Computed values

Calculations on Sr2RuAuN in P4/mmm with DFT (r2SCAN) yield a ΔH_f of -0.6 eV atom⁻¹.

Calculations on K3AuSe13 in P2/c with r2SCAN+rVV10 yield a mean atoms-in-molecules (AIM) charge on K of 0.82 e, a mean atoms-in-molecules (AIM) charge on Au of 0.15 e and a mean atoms-in-molecules (AIM) charge on Se of -0.20 e.

Calculations on M-type hexaferrite BaFe12O19 with r2SCAN+U yield a Pugh's ratio B/G of 2.24, a longitudinal speed of sound of 7.43 km s⁻¹, a shear sound velocity of 3.93 km s⁻¹, an average elastic wave velocity v_m of 4.40 km s⁻¹, a Debye temp. of 589 K and a minimum lattice thermal conductivity of 1.7 W m-1 K-1.

Calculations on Pd2ScY in P4/mmm with DFT (r2SCAN) yield a number of 4d electrons per yttrium atom in filled states of 2.1, an occupied Y 4d band centre relative to E_F of -2.69 eV, a number of 3d electrons per scandium atom in filled states of 1.7, an occupied Sc 3d band centre relative to E_F of -2.17 eV, a number of 4d electrons per palladium atom in filled states of 9.3 and an occupied Pd 4d band centre relative to E_F of -3.55 eV.